Simulation summary

When YSc2InN4 (P2/m) is calculated with PBEsol (remark: doubtful), the static k value is 53.

When Co substituting for Pt in PtTe2 (P-3m1) (1 in 9) is calculated with r2SCAN, the D(E) averaged from about 0.4 eV below to about 0.4 eV above E_F is 0.306 states/eV per atom.